Task: estimate the r2SCAN result for AcPaO$_4$ in C2/c.
Answer: heat of formation -3.9 eV atom⁻¹

Q: What does PBEsol+DMFT at 600 K, paramagnetic give for infinite-layer SrFeO2 in P4/mmm (double counting: following, kelvin: 600)?
A: The paramagnetic DFT+DMFT gap is 1.2 eV, the maximum persistent local moment μ$_{loc}$ (one Cartesian component, paramagnetic DMFT) is 3.8 μ_B and the largest unscreened (instantaneous) local moment along one axis within DMFT is 3.85 μ_B.

Q: What does r2SCAN+rVV10 give for Cs5I4Cl in P4/mmm?
A: The heat of formation is -1.9 eV atom⁻¹.

Task: estimate the r2SCAN result for MnNiCu in P4mm.
Answer: heat of formation -0.1 eV atom⁻¹